Computed values

Q: What does HSE06 hybrid DFT give for a Sr2CN2F2(11-20) slab [P-3m1, #164] (8.0 Å film)?
A: The ⟨d_NN⟩ is 1.900 Å, the z_max − z_min of the slab's atomic positions is 6.054 Å and the shortest interatomic distance d_min is 1.225 Å.

Task: estimate the r2SCAN meta-GGA result for the (100) surface of TaP [I41md] (8.3 Å film).
Answer: ⟨d_NN⟩ 2.463 Å, z_max − z_min of the slab's atomic positions 6.761 Å and shortest interatomic distance d_min 2.363 Å